DFT results

| Crystal | Case | Theory | Remark | ΔE_ads for the molecularly adsorbed state (negative = stable) [eV] |
|---|---|---|---|---|
| amorphous HfO2 film surface with an areal OH density of 6.7/nm² | (cyclopentadienyl)tris(dimethylamido)hafnium adsorbed on a full inhibitor layer of butyltrihydroxysilane (bound by Si(nBu)(OH)3 + OH* → SiC4H11O3* + H2O; 4.2 per nm²), less one molecule per cell,, 1.19 nm² periodic slab model | r2SCAN+rVV10 | not checked against measurements; includes a rearrangement of the surface; one patch of a glass that a learned potential made; the reference layer relaxed to a lower form | -0.93 |
| amorphous Si3N4 with 4.3 NH2 and 4.3 NH per 100 Å² of surface | tricarbonyl(2,3-dimethylbutadiene)ruthenium adsorbed on a full inhibitor layer of acetylacetone (enol) (bound by Hacac + NH2* → C5H7O2* + NH3; 3.4 per nm²), less one molecule per cell,, 1.16 nm² periodic slab model | r2SCAN+rVV10 | not checked against measurements; one patch of a glass that a learned potential made; the slab has a lower form | -0.78 |
| bare Ru(0001) slab | (cyclopentadienyl)tris(dimethylamido)hafnium adsorbed on a full inhibitor layer of butanethiol (bound by BuSH → C4H9S* + ½ H2; 5.7 per nm²), less one molecule per cell,, 1.57 nm² periodic slab model | rev-vdW-DF2//r2SCAN+rVV10 | not checked against measurements | -0.60 |
| bare W(110) slab | H2O adsorbed on a full inhibitor layer of 3-hexyne (bound by hexyne → C6H9* + ½ H2; 3.4 per nm²), 1.48 nm² periodic slab model | rev-vdW-DF2//r2SCAN+rVV10 | r2SCAN+rVV10 missed its lab check on layers' densities and losses | -0.28 |
| hydroxylated m-ZrO2(-111) surface (4.5 bridging OH/nm²) | tricarbonyl(trimethylenemethane)ruthenium adsorbed on a full inhibitor layer of butanal (bound by butanal + H* → C4H9O*; 3.0 per nm²), 1.33 nm² periodic slab model | rev-vdW-DF2//r2SCAN+rVV10 | not checked against measurements | -0.47 |
| amorphous Al2O3 film surface with an areal OH density of 7.2/nm² | bis(ethylcyclopentadienyl)ruthenium adsorbed on a full inhibitor layer of ethanol (bound by EtOH + OH* → C2H5O* + H2O; 5.4 per nm²), less one molecule per cell,, 1.11 nm² periodic slab model | HSE06-D3(BJ)//r2SCAN+rVV10 | not checked against measurements; one patch of a glass that a learned potential made; the slab has a lower form | -0.90 |
| amorphous SiO2 film surface with an areal OH density of 4.1/nm² | (1-ethyl-1,4-cyclohexadiene)(ethylbenzene)ruthenium adsorbed on a full inhibitor layer of butylphosphonic acid (bound by BuPO3H2 + OH* → PC4H10O3* + H2O; 3.4 per nm²), less one molecule per cell,, 1.45 nm² periodic slab model | rev-vdW-DF2//r2SCAN+rVV10 | not checked against measurements; one patch of a glass that a learned potential made; the slab has a lower form | -0.89 |
| bare Mo(110) | 1-hexene adsorbed, 1.12 nm² cell | rev-vdW-DF2//r2SCAN+rVV10 | this method missed its lab check on desorption | -2.02 |